Computed values

Compound & Space group & System & Functional & Result & experiment \\
\hline
HfRhGe & P-62m, no. 189 & - & GGA-PBEsol & density 12.22 g/cm3; D(EF) 0.69 per eV per atom & - \\
C15 CaPt2 & Fd-3m & - & GGA-PBE & density 12.46 g/cm3; decomposition energy ΔEd (compound minus competing phases) -141 meV atom⁻¹; atomization energy per atom 5.26 eV/atom; D(EF) 0.75 per eV per atom & - \\
MnUO₄ & Imma, no. 74 & - & r²SCAN+U+rVV10 & density 7.73 g/cm3; decomposition energy ΔEd (compound minus competing phases) -28 meV atom⁻¹ & density 7.54 g/cm³ (X-ray density) \\
Cu₇O₈ & R-3m, no. 166 & - & r²SCAN & density 5.22 g/cm3; atomization energy per atom 3.99 eV/atom; D(EF) 0.298 per eV per atom & - \\
YScCu₂Sn & P4₂/mnm, no. 136 & spin-paired calculation & r²SCAN & density 6.52 g/cm3; atomization energy per atom 4.30 eV/atom; D(EF) 0.33 per eV per atom & - \\
AuTeBr₇ & P1, no. 1 & - & rev-vdW-DF2 & density 4.96 g/cm3; decomposition energy ΔEd (compound minus competing phases) 10 meV atom⁻¹ & - \\
U₃Si & Pm-3m, no. 221 & - & GGA-PBE & density 15.95 g/cm3; decomposition energy ΔEd (compound minus competing phases) 23 meV atom⁻¹; atomization energy per atom 6.07 eV/atom; D(EF) 2.06 per eV per atom & U3Si (I4/mcm): density 15.6 g/cm³ \\
Na2S & P-62m & - & r²SCAN & density 2.06 g/cm3; decomposition energy ΔEd (compound minus competing phases) 42 meV atom⁻¹; atomization energy per atom 2.93 eV/atom & Na2S (Fm-3m): cohesive energy 2.94 eV per atom (heats of formation); Na2S (cubic, Fm-3m): density 1.856 g/cm³ (287 K) \\